When rhombohedral Ru₄Te₇Se [R3] is calculated with r2SCAN+rVV10, the volume is 21.5 Å³/atom. We ran the study of doping limits (r2SCAN+rVV10, against HSE06's band edges) on trigonal InGaSbAs [P3m1] and found that its p-type doping limit above the valence-band top is -0.87 eV and its n-type doping limit below the conduction-band bottom is -0.69 eV. When monoclinic Sc₃Ti₃N₅ (13-3) [C2/m] is calculated with DFT-r2SCAN, the work function is 2.85 eV. We ran the study of adsorption in HSE06 (starting from r2SCAN's structures) on the (10-10) surface of eta-MgZn2 [P63/mmc] and found that its adsorption energy of Cl by HSE06 is -1.72 eV, its adsorption energy of OH by HSE06 is -1.25 eV and its adsorption energy of Cl less that of OH by HSE06 is -0.47 eV. We ran DFT-r2SCAN on PbMgCl6 [P-31c] and found that its bulk modulus is 11 GPa. When orthorhombic MgAl₂SiC₃ [Pbca] is calculated with DFT-r2SCAN, the energy of formation is -0.19 eV/atom. When orthorhombic Co₂MoN₃ (031) [Imm2] is calculated with DFT-r2SCAN (remark: on the N side of (031), O next to Co, H to N), the energy of H2O's fragments side by side in r2SCAN is 0.18 eV. We ran DFT-r2SCAN on hexagonal Zr₄SiB₂N₂ [P-6m2] (rich: N) and found that its surface energy of the lowest termination of the easiest face at the N-rich limit is 2.08 J/m². When the (11-20) surface of Li7NiSn3 [R3m] is calculated with DFT-r2SCAN (remark: on (11−20), nearest to Ni), the barrier to splitting gaseous H2 in r2SCAN is 0.09 eV. We ran HSE06 with spin-orbit coupling on orthorhombic PbSiC₂ [Pna2₁] and found that its theoretical band gap is 2.41 eV. We ran r2SCAN+D4 on triclinic SbO₂(OH) [P-1] and found that its energy of formation is -1.31 eV/atom. We ran r2SCAN+rVV10 on rhombohedral K₃Na₃Bi₇Te₁₄ (01-15) [R-3] and found that its surface energy is 0.34 J/m2. We ran DFT-r2SCAN on the (10-10) surface of Li3N [P63/m] and found that its surface energy is 0.57 J/m2. We ran DFT-r2SCAN on the (110) surface of Mg8Rh5 [Fd-3m] and found that its surface energy is 1.34 J/m2. We ran r2SCAN+D4 on rhombohedral BiOI (0001) [R-3m] and found that its surface energy is 0.10 J/m2. We ran DFT-r2SCAN on tetragonal PbCu₁₅ZnGa₈Al₇Te₃₂ (101) [P-4] and found that its surface energy is 0.34 J/m2.